According to HISS, the oxygen vacancy with an added hydrogen atom near the interface of amorphous HfO2 deposited on monolayer WS2 (d_int = 1.1 Å (in a-HfO2, from interface #1)) (remark: one site in one model; the defect moves or rebonds away from this site; a lower structure may be missing; not checked against measurements) has a binding energy relative to a free H atom, positive if bound, Fermi level at the conduction-band bottom of 1L WS2 of 2.30 eV.
According to r²SCAN, a complex of hydrogen with silicon-site nitrogen close to where HfO2 meets (001)-oriented Si (2.1 Å deep in Si, interface 1, top HfO2/Si(001) interface) (remark: one site in one model; its depth differs with its charge; not checked against measurements) has a dissociation energy for release of a free H atom, defect charge q = +1 in both initial and final states of 2.57 eV.
According to HSE06, carbon substituting for oxygen together with added hydrogen near the amorphous SiO2/amorphous InGaZnO4 interface (d_int = 2.2 Å (in a-InGaZnO4, from interface #2)) (remark: one site in one model; includes a wider rearrangement of the stack; an unsure charge correction; not checked against measurements) has a dissociation energy for release of a free H atom, defect charge q = +3 in both initial and final states of 4.27 eV and a dissociation energy for release of a free H atom, defect charge q = +2 in both initial and final states of 2.16 eV.
At the HISS level, an O vacancy with added H near the interface of SiO2 on Si0.75Ge0.25(001) strained to Si (0.4 Å into the amorphous SiO2 from interface 1) (remark: one site in one model; its depth differs with its charge; not checked against measurements) shows a dissociation energy for release of a free H atom, defect charge q = 0 in both initial and final states of 1.49 eV, an E_bind(H) (isolated-atom reference, exothermic positive, EF at midgap of Si0.75Ge0.25) of 1.49 eV and a H removal energy referenced to the free atom at EF = Ev + Eg of Si0.75Ge0.25 (positive if bound) of 1.49 eV.
At the HISS level, O on N's site with added H near the interface of Si3N4 on the polar faces of GaN (1.4 Å from the Si3N4/Ga-face GaN(0001) interface (interface 1), on the GaN side) (remark: one site in one model; not checked against measurements) shows a H removal energy referenced to the free atom at EF = Ev + Eg of GaN (positive if bound) of 2.68 eV.
At the r²SCAN+rVV10 level, an S vacancy with added H near the interface of amorphous SiO2 on monolayer MoS2 (1.5 Å into the monolayer MoS2 from interface 1) (remark: one site in one model; a nearby site is lower; a lower state of another sort isn't counted; includes a wider rearrangement of the stack; not checked against measurements) shows a dissociation energy for release of a free H atom, defect charge q = -2 in both initial and final states of 2.70 eV.
At the HSE06 level, a Si vacancy with added H near the interface of HfO2/SiO2 on Si0.75Ge0.25(001) strained to Si (3.1 Å deep in Si0.75Ge0.25, from interface 1 at its top (001) face bordering SiO2) (remark: one site in one model; the defect moves or rebonds away from this site; not checked against measurements) shows a dissociation energy for release of a free H atom, defect charge q = -2 in both initial and final states of 2.35 eV, an E_bind(H) (isolated-atom reference, exothermic positive, EF at midgap of Si0.75Ge0.25) of 3.08 eV and a H removal energy referenced to the free atom at EF = Ev + Eg of Si0.75Ge0.25 (positive if bound) of 2.62 eV.
At the HISS level, an N vacancy with added H near the interface of SiO2 on the polar faces of GaN (5.9 Å from the SiO2/N-face GaN(000-1) interface (interface 2), on the GaN side) (remark: one site in one model; an unsure charge correction; the passivant doesn't stay bonded at the defect; its depth differs with its charge; not checked against measurements) shows a dissociation energy for release of a free H atom, defect charge q = +3 in both initial and final states of 2.47 eV and an energy cost of removing the bound H as a free atom with the Fermi energy at the valence band edge Ev of GaN of 3.59 eV.
At the r²SCAN level, the H-decorated V_Ga near the interface of Al0.25Ga0.75N grown pseudomorphically on GaN(0001) (4.2 Å into the Al0.25Ga0.75N from interface 1, the Ga face, (0001), of GaN against Al0.25Ga0.75N) (remark: one site in one model; the defect moves or rebonds away from this site; not checked against measurements) shows a dissociation energy for release of a free H atom, defect charge q = +4 in both initial and final states of 4.55 eV, a dissociation energy for release of a free H atom, defect charge q = +3 in both initial and final states of 4.15 eV and a dissociation energy for release of a free H atom, defect charge q = +2 in both initial and final states of 3.89 eV.
At the HSE06 level, an O vacancy with added H near the interface of monoclinic HfO2(001) on amorphous SiO2 (0.8 Å into the monoclinic HfO2 from interface 2) (remark: one site in one model; the defect moves or rebonds away from this site; the passivant doesn't stay bonded at the defect; includes a wider rearrangement of the stack; not checked against measurements) shows a dissociation energy for release of a free H atom, defect charge q = +2 in both initial and final states of 1.37 eV.
At the HSE06 level, C on O's site with added H near the interface of amorphous HfO2 on amorphous InGaZnO4 (6.7 Å into the amorphous InGaZnO4 from interface 1) (remark: one site in one model; includes a wider rearrangement of the stack; the passivant doesn't stay bonded at the defect; an unsure charge correction; its depth differs with its charge; not checked against measurements) shows a dissociation energy for release of a free H atom, defect charge q = +4 in both initial and final states of 2.09 eV.
According to HISS, an H-decorated As vacancy near the Al2O3 interface on the In-terminated InAs(001) surface (d = 2.0 Å into InAs, measured from interface 1 (Al2O3 on the upper, cation-terminated (001) face of InAs)) (remark: one site in one model; includes a wider rearrangement of the stack; the defect moves or rebonds away from this site; its depth differs with its charge; not checked against measurements) has a dissociation energy for release of a free H atom, defect charge q = +2 in both initial and final states of 1.73 eV, a dissociation energy for release of a free H atom, defect charge q = 0 in both initial and final states of 1.87 eV, a dissociation energy for release of a free H atom, defect charge q = -1 in both initial and final states of 1.99 eV, an energy cost of removing the bound H as a free atom with the Fermi energy at the valence band edge Ev of InAs of 1.19 eV and an E_bind(H) (isolated-atom reference, exothermic positive, EF at midgap of InAs) of 1.47 eV.
According to HSE06, O on N's site with added H near the interface of Al2O3 on GaN(0001) (4.1 Å into the GaN from interface 1, the Ga face, (0001), of GaN against Al2O3) (remark: one site in one model; not checked against measurements) has a dissociation energy for release of a free H atom, defect charge q = +1 in both initial and final states of -0.47 eV.
At the HSE06 level, N on Si's site with added H near the interface of Si4O5N2 on Si(001) (7.3 Å into the Si from interface 1) (remark: one site in one model; the passivant doesn't stay bonded at the defect; not checked against measurements) shows a dissociation energy for release of a free H atom, defect charge q = 0 in both initial and final states of 2.88 eV, a binding energy relative to an isolated H atom with the Fermi level at the Si valence band maximum (positive = bound) of 2.67 eV, a dissociation energy to release a free H atom with the Fermi level at midgap of Si (positive if bound) of 2.88 eV and a binding energy Eb with respect to a free H atom (EF at the Si CBM, Eb > 0 if bound) of 2.66 eV.
According to HISS, P on Si's site with added H near the interface of HfO2/SiO2 on Si(001) (3.1 Å deep in Si, interface 1, top SiO2/Si(001) interface) (remark: one site in one model; the passivant doesn't stay bonded at the defect; not checked against measurements) has a binding energy relative to an isolated H atom with the Fermi level at the Si valence band maximum (positive = bound) of 1.19 eV, a dissociation energy to release a free H atom with the Fermi level at midgap of Si (positive if bound) of 1.29 eV and a binding energy Eb with respect to a free H atom (EF at the Si CBM, Eb > 0 if bound) of 2.00 eV.
At the HISS level, a nitrogen dangling bond with two Si neighbours and one Ga neighbour plus an added H atom, near the interface of Si3N4 grown on the polar faces of Al0.25Ga0.75N (1.4 Å on the a-Si3N4 side of interface 1, Al0.25Ga0.75N(0001) metal face) (remark: one site in one model; a lower structure may be missing; not checked against measurements) shows an E_bind(H) (isolated-atom reference, exothermic positive, EF at midgap of Al0.25Ga0.75N) of 3.75 eV and a H removal energy referenced to the free atom at EF = Ev + Eg of Al0.25Ga0.75N (positive if bound) of 1.45 eV.
According to HISS, P on Si's site with added H near the interface of Al2O3 on Si(001) (3.2 Å into the Si from interface 1, the upper (001) face of Si against Al2O3) (remark: one site in one model; includes a wider rearrangement of the stack; not checked against measurements) has a dissociation energy for release of a free H atom, defect charge q = +1 in both initial and final states of 0.92 eV.
According to HSE06, C on O's site with added H near the interface of amorphous Al2O3 on amorphous InGaZnO4 (6.9 Å into the amorphous InGaZnO4 from interface 1) (remark: one site in one model; includes a wider rearrangement of the stack; an unsure charge correction; its depth differs with its charge; not checked against measurements) has a dissociation energy for release of a free H atom, defect charge q = +4 in both initial and final states of 0.45 eV.
At the HISS level, an H-decorated O vacancy near the Al2O3 interface on the As-terminated In0.5Ga0.5As(001) surface (a-Al2O3, 1.8 Å from interface 1 = upper As-terminated In0.5Ga0.5As(001) surface in contact with Al2O3) (remark: one site in one model; the carrier is trapped on other atoms nearby; not checked against measurements) shows a dissociation energy for release of a free H atom, defect charge q = +1 in both initial and final states of 3.43 eV.
According to r²SCAN, N on O's site with added H near the interface of amorphous HfO2 on amorphous In2O3 (2.3 Å into the amorphous In2O3 from interface 1) (remark: one site in one model; includes a wider rearrangement of the stack; the passivant doesn't stay bonded at the defect; its depth differs with its charge; not checked against measurements) has a dissociation energy for release of a free H atom, defect charge q = +5 in both initial and final states of 3.40 eV, a dissociation energy for release of a free H atom, defect charge q = +1 in both initial and final states of 4.01 eV, an energy gain on capture of a free H atom (positive if bound), Fermi level at the a-In2O3 valence band maximum of 4.96 eV, an energy released on binding a free H atom, with the Fermi level at mid-gap of amorphous In2O3 of 4.39 eV and a hydrogen binding energy (positive when bound, relative to the free atom) for EF at the bottom of the conduction band of amorphous In2O3 of 4.10 eV.
At the r²SCAN level, near-interfacial V_O defect with one H atom added, a-La2O3 on a-SiO2 (d_int = 3.1 Å (in a-La2O3, from interface #1)) (remark: one site in one model; a lower electronic state wasn't relaxed; not checked against measurements) shows a dissociation energy for release of a free H atom, defect charge q = -1 in both initial and final states of 3.48 eV and a hydrogen binding energy (positive when bound, relative to the free atom) for EF at the bottom of the conduction band of amorphous La2O3 of 3.48 eV.
At the r²SCAN level, C on Si's site with added H near the interface of nitrided SiO2 on the polar faces of 4H-SiC (0.7 Å deep on the 4H-SiC side of interface 1, nitrided SiO2/Si-face 4H-SiC(0001)) (remark: one site in one model; not checked against measurements) shows a dissociation energy for release of a free H atom, defect charge q = -1 in both initial and final states of 3.49 eV and a hydrogen binding energy referenced to the isolated atom in the n-type limit (Fermi energy at the CBM of 4H-SiC, positive if favorable) of 3.49 eV.
According to HISS, an O vacancy with added H near the interface of amorphous ZrO2 on amorphous Al2O3 (0.6 Å into the amorphous ZrO2 from interface 1) (remark: one site in one model; a nearby site is lower; a lower state of another sort isn't counted; not checked against measurements) has a dissociation energy for release of a free H atom, defect charge q = +1 in both initial and final states of 3.27 eV.
At the HSE06 level, carbon substituting for oxygen together with added hydrogen near the amorphous Al2O3/amorphous In3GaZn2O8 interface (d_int = 5.3 Å (in a-In3GaZn2O8, from interface #1)) (remark: one site in one model; includes a wider rearrangement of the stack; its depth differs with its charge; not checked against measurements) shows a dissociation energy for release of a free H atom, defect charge q = +4 in both initial and final states of -0.91 eV.